First-principles data

LaRh2SbAs (P4/nmm) by r²SCAN => partial DOS of La 5d states at EF per eV and La atom 0.57, partial DOS of La 4f states at EF per eV and La atom 0.092, partial DOS of Rh 4d states at EF per eV and Rh atom 0.57, partial DOS of Sb 5s states at EF per eV and Sb atom 0.016, partial DOS of Sb 5p states at EF per eV and Sb atom 0.39, partial DOS of As 4s states at EF per eV and As atom 0.061
Bi3IrO7 (Cmcm) by r²SCAN => partial DOS of Bi 6s states at EF per eV and Bi atom 0.073, partial DOS of Bi 6p states at EF per eV and Bi atom 0.038, partial DOS of Ir 5d states at EF per eV and Ir atom 1.09, partial DOS of O 2p states at EF per eV and O atom 0.19
Mn3FeN (Cmmm) by r²SCAN => partial DOS of Mn 3d states at EF per eV and Mn atom 0.42, partial DOS of Fe 3d states at EF per eV and Fe atom 0.67, partial DOS of N 2p states at EF per eV and N atom 0.19
TaMo2B2 (P4/mbm) by r²SCAN => partial DOS of Ta 5d states at EF per eV and Ta atom 0.68, partial DOS of Mo 4d states at EF per eV and Mo atom 0.70, partial DOS of B 2p states at EF per eV and B atom 0.12